Calculated properties

At the DD-PBE0 on HSE06 geometries level, a Ni-for-Zr substitution (Ni_Zr) in monoclinic zirconium(IV) oxide (P21/c, monoclinic) (charge +2, spin 1, about C1 symmetry, nucleus: Zr with 7 O at 2.03 to 2.38 Å, 2.38 Å from the atom with the most spin) (remark: hardly checked against measurements for such a metal; a lower, rearranged state exists; the isotropic part is numerically unsure by about 3 MHz; the isotropic part lacks core polarization) shows an isotropic component of the ⁹¹Zr hyperfine tensor of 8.09 MHz. According to DD-PBE0 on HSE06 geometries, N on O's site next to N on O's site in HfZrO4 (Pc) (polar orthorhombic phase, Hf and Zr in alternate (001) planes, charge -1, spin 1/2, on the O site with 2 Hf and 1 Zr at a mean 2.11 Å and the O site with 2 Hf and 2 Zr at a mean 2.19 Å, about C1 symmetry, nucleus: Zr with 5 O at 2.06 to 2.29 Å and 2 N at 2.09 to 2.21 Å, 2.21 Å from the atom with the most spin) (remark: this charge is never the stable one; the isotropic part is numerically unsure by about 3 MHz; the isotropic part lacks core polarization) has an isotropic component of the ⁹¹Zr hyperfine tensor of 13.3 MHz. At the PBEsol on HSE06 geometries level, a F–vacancy defect pair (F_O–V_O) in zircon (ZrSiO4) (charge 0, spin 1/2, about Cs symmetry, nucleus: Zr with 7 O at 2.10 to 2.29 Å, 3.01 Å from the atom with the most spin) (remark: hardly checked against measurements for such a metal; this charge is never the stable one; much of the isotropic part may be the PAW potential's error; the isotropic part is numerically unsure by about 3 MHz; the orbital term is left out, and may be large; the isotropic part lacks core polarization) shows an isotropic component of the ⁹¹Zr hyperfine tensor of -17.9 MHz. According to r2SCAN on HSE06 geometries, a Ta–Zr defect pair (Ta_Hf–Zr_Hf) in o-hafnium(IV) oxide (Pca21, orthorhombic) (charge -1, spin 1, about C1 symmetry, nucleus: Zr with 7 O at 2.06 to 2.32 Å, part of the defect, 3.34 Å from the atom with the most spin) (remark: hardly checked against measurements for such a metal; the isotropic part is numerically unsure by about 3 MHz; the electron may be partly the host's own; the isotropic part lacks core polarization; in a test radical the isotropic part was over 25% off the all-electron value) has an isotropic component of the ⁹¹Zr hyperfine tensor of 7.13 MHz.